Simulation summary

- GeMoSi [No. 107]: GGA-PBEsol electronic DOS in a window of about ±0.2 eV centered on the Fermi energy 0.140 states/eV per atom